Calculated properties

Compound	Symmetry	System	Theory	Hydrolysis reaction energy ΔE for H2Se generation [eV per H₂O]
Mg3Te2Se	No. 9	anion: Se	r2SCAN+rVV10	-0.40